formula & space group & case & method & remark & largest local spin magnetic moment μ$_{spin}$ [μ_B] \\
\hline
wolframite-type gallium tantalate & P2/c, monoclinic & substitutional H on the O site (HO) (next to 2 Ga and 1 Ta), 1/16 substitution & PBEsol & doubtful: differences from other cells or methods may come from unequal k-meshes, smearings or other settings & 0.221 \\